Crystal, Space group, System, Functional, Remark, Result
La2PtNiN, P4/mmm, -, DFT (r2SCAN), -, cell volume per atom 19.7 A^3/atom
EuMn₂P₂, P3̄m1, at the lattice parameters of EuMn₂As₂, PET-OMat-S (machine-learned potential), without LO-TO splitting, highest Γ-point phonon frequency 353 1/cm
Y₄ZrNbZn₆, C2/m, -, DFT (r2SCAN), -, DOS within ~0.4 eV of EF 0.777 states/eV per atom
Y₄AlGaN₆, C2/m, -, DFT (r2SCAN), -, ρ 5.745 g cm⁻³; mean nearest-neighbor separation 2.229 Å; a 5.847 Å; unit-cell parameter b 9.767 Å; cell length c 5.849 Å; conventional-cell β 111.8 degrees
Pt4Se3S, I-42m, -, HISS, doubtful, average electron effective mass 0.90 m_e
V₅Pd, Cmmm, -, DFT (r2SCAN), -, ρ 7.440 g cm⁻³; mean nearest-neighbor separation 2.499 Å; a 4.373 Å; unit-cell parameter b 12.27 Å; cell length c 3.003 Å; avg. NN distance at the Pd site (14 neighbors) 2.791 Å
Cu₂HgCl₂Br₂, C2, -, GFN1-xTB (tight binding), -, average electron effective mass 0.37 m_e
Nb₂PtAl₃, P6₃/mmc, -, OFR2, -, formation enthalpy -0.71 eV per atom
Cs2Li3I5, C2/m, at 4 GPa, DFT (PBEsol), -, maximum distance from Li to its first-shell neighbors 3.073 Å; relative change in volume ΔV/V0 -17.73 %
Ta₂HfNbC₂, P1̄, -, SevenNet-l3i5 (machine-learned potential), -, formation enthalpy -0.63 eV per atom
Ba₂GaO₃Br, P4/nmm, -, MACE-MPA-0+D3(BJ) (machine-learned potential), -, cell volume per atom 18.9 A^3/atom
RbCa₃ZnPAs₂, Pmm2, -, DFT (PBEsol), -, lowest optical-branch frequency at the BZ center (negative for an imaginary mode) -59.12 1/cm